Calculated properties

| Formula | Space group | Theory | n(0) | Electronic dielectric constant | RI at 589 nm | Optical birefringence (λ → ∞) | 589 nm birefringence | Abbe number |
|---|---|---|---|---|---|---|---|---|
| monoclinic In2Ge2O7 | - | r2SCAN shifted to the HSE06 gap | 1.82 | 3.30 | 1.85 | 0.048 | 0.051 | 36 |
| Sc2Ba3F12 | P4/mbm | r2SCAN shifted to the HSE06 gap | 1.55 | 2.39 | 1.56 | 0.007 | 0.008 | 91 |